Calculated properties

K2LiZnF6 (Fm-3m, no. 225); r2SCAN; Zn local moment: 0.27 μB; F local moment: 0.12 μB